DFT results

With PBEsol on HSE06 geometries, we obtain for Be on Ga's site next to Mn on Ga's site in wurtzite GaN [P63mc] (charge +1, spin 1, about Cs symmetry, nucleus: Ga with 4 N at 1.93 to 2.01 Å, 3.2 Å from the atom with the most spin, mean of 2 alike) a quadrupole coupling eQVzz/h of ⁶⁹Ga of 20.9 MHz and a net spin on the atom (in its Voronoi cell) of 0.010 electrons.